At the rev-vdW-DF2 level, the reaction Co(iPr-dad)* → Co(CH3CH(CH3)NCHCNCH(CH3)CH3)* + H* on Co/Si-terminated CoSi(100) (iPr-dad: 1,4-diisopropyl-1,4-diazabutadiene) (remark: this method puts whole depositions too far uphill) shows a ΔrE for separately adsorbed species of -0.04 eV.
According to HSE06, PdTa₂Se₆ (space group C2/m) (r2SCAN-relaxed structure, b < c < a) (remark: without dispersion, so weakly bound layers or chains may lie too far apart) has a vF (Fermi-surface average) of 5.27 ×10⁵ m/s.
At the LAK on r2SCAN geometries level, an O atom (bonded to 2 Ga and 1 Zn; 3.60 Å from the defect) at interstitial H (charge +1; as a hydroxyl; nearest metals Ga at 2.4 Å, Ga at 2.5 Å, Ga at 2.5 Å, Ga at 2.7 Å and In at 3.2 Å) in In-Ga-Zn oxide (amorphous, 1:3:2 metal atomic ratio) (remark: such values missed their lab check; a learned potential made the glass) shows a C_Q(¹⁷O) of 3.92 MHz.
At the r2SCAN-D4//ωB97X-D3(BJ) level, the gas-phase dissociative electron attachment e⁻ + SiMe(NMe2)2 → Si(NMe2)2 + CH3⁻ (remark: not checked against measurements) shows a thermodynamic energy threshold E_thr at 0 K of 1.93 eV.
According to PBE0-D3(BJ)//ωB97X-D3(BJ), the gas-phase dissociative ionization e⁻ + SnH(OMe)2 → SnH(OMe)⁺ + OCH3 + 2 e⁻ (remark: not checked against measurements) has a thermodynamic energy threshold E_thr at 0 K of 10.15 eV.
At the transition-state theory on optB88-vdW//r2SCAN+rVV10 level, the reaction O-H* + Ru(EtCp)2 → O-Ru(EtCp)* + EtCpH (Ru(EtCp)2 = bis(ethylcyclopentadienyl)ruthenium) at a full inhibitor layer of aniline (bound by aniline + OH* → C6H6N* + H2O; 3.9 per nm²), less one molecule per cell, on amorphous Ta₂O₅ surface with an OH density of 4.7 nm⁻² (A = 1.27 nm², P = 10 Pa) (remark: not checked against measurements; one patch of a glass that a learned potential made; the slab has a lower form; with estimated vibrations) shows an Arrhenius desorption energy E_des of the gaseous product, T = 250 °C of 1.83 eV and a log10 of the rate coefficient for desorption of the gaseous product in s⁻¹ at 250 °C of 2.1.
According to r²SCAN, Rh on Ni's site in amorphous Ni55W45 (mean over sites) (remark: a learned potential made the glass) has a Rh Bader charge of -0.69 e, a Bader atomic volume of Rh of 15.1 Å3, a μ(Rh) of 0.0 μB and a shortest interatomic distance from Rh of 2.42 Å.
According to RPBE//r2SCAN+rVV10, the etch step (*Ge)2(*SiH)SiH + H2O2(g) → (*Ge)2SiH(OH) + *SiH(OH) (H2O2 breaking the Si-Si dimer bond; Ge in place of two of the site's Si neighbours) on mono-H-terminated Si(100)-(2×1) (one H bonded to each dimer atom) (periodic surface cell, 1.18 nm² in area) (remark: r2SCAN+rVV10 missed its lab check on barriers; a higher saddle may lie on the way; a lower path may exist; its electronic state is in doubt; other bonds change too; the etchant has already bound at the start; the saddle covers only part of the step; the saddle may be that of another motion) has a reverse reaction barrier of 5.06 eV.